First-principles data

| compound | theory | strain and steric energy [eV per dimer] | ionization potential [eV] |
|---|---|---|---|
| H–Si(O)–S–Si–Cl dimers at +1.5% strain | PBE | 1.12 | 5.41 |
| HO–Si–Si(O)–SH dimers at +0.5% strain | PBE | 0.87 | 4.83 |